Task: estimate the DFT-r2SCAN result for a vacant P lattice site in indium(III) phosphide (charge state +3) (remark: a lower structure may have been missed; this charge state may not be the stable one).
Answer: vacancy–In distance (4 nearest In atoms) 3.15 Å

Q: What does DFT-PBEsol give for a vacant As lattice site in indium(III) arsenide (charge state +3) (remark: a lower structure may have been missed; this charge state may not be the stable one)?
A: The vacancy–In distance (4 nearest In atoms) is 3.23 Å.